r²SCAN run on Heusler Ru₂TaGa finished: bulk modulus = 263 GPa